Simulation summary

## rutile GeO2
GGA-PBE results
remark: doubtful: it includes the strain energy of another functional's geometry
formation energy: -1.59 eV per atom
experiment: formation enthalpy = -580.2 kJ/mol (crII, 298.15 K)